Calculated properties

crystal & symmetry & functional & remark & ΔHf [eV atom⁻¹] \\
\hline
In2GaAl2N5 & Imm2, no. 44 & PET-OMat-S (machine-learned potential) & - & -0.61 \\
NbOSe & P63mc, no. 186 & SevenNet-l3i5 (machine-learned potential) & doubtful: it includes the strain energy of another functional's geometry & -1.25 \\
tetragonal SnP & - & DFT (LDA) & doubtful: it includes the strain energy of another functional's geometry & -0.07 \\
BaSrZrSnO6 & I4/mmm, no. 139 & DFT-r2SCAN & - & -3.02 \\
Sn5PbS4Se2 & Amm2, no. 38 & DFT-PBEsol & - & -0.46 \\
SnSi3Ge3C & Cm & DFT-r2SCAN & - & 0.36 \\
Ba4Pd8PN3Sb4 & I4mm, no. 107 & DFT-PBEsol & - & -0.31 \\
RuNi & R-3m & DFT-PBEsol & - & 0.17 \\
ordered Ge0.5Si0.5O2 & I41md, no. 109 & PBE+D3 & doubtful: it includes the strain energy of another functional's geometry & -2.18 \\
GaAlB2N4 & Cm, no. 8 & PET-OMat-S+D3(BJ) (machine-learned potential) & - & -0.87 \\
TaNb2Al9 & Immm, no. 71 & DFT-r2SCAN & - & -0.45 \\
β-LiGaO2 & - & PW91 & doubtful: it includes the strain energy of another functional's geometry & -1.98 \\
WMo3TeS7 & Pm, no. 6 & MACE-MPA-0 (machine-learned potential) & doubtful: it includes the strain energy of another functional's geometry & -0.61 \\
Hf2VSe6 & C2/m & DFT (LDA) & doubtful: it includes the strain energy of another functional's geometry & -1.06 \\
NaAgSc2Te3Se & P4/mmm, no. 123 & PET-MAD-S 1.6 (machine-learned potential) & - & -1.10 \\
MoSnSi & P3212, no. 153 & MACE-MPA-0 (machine-learned potential) & - & 0.07 \\